At the PBEsol+SOC level, full-Heusler MnCo$_2$Sn (under +1.12% shear between [110] and [001]) shows a near-Fermi-level density of states (DOS, window half-width ≈ 0.2 eV) of 0.334 states/eV per atom, a largest atomic spin magnetic moment of 3.166 μB and a maximum on-site orbital magnetic moment (absolute value) of 0.035 μB. When unstrained MnCo2Sn (L2_1, Fm-3m) is measured, the ordered moment is 3.6 μB (for Mn).
According to AK13, RbLiO (P4/nmm) has an ε$_∞$ (isotropic average) of 2.678 and a long-wavelength index of refraction (isotropic average) of 1.636.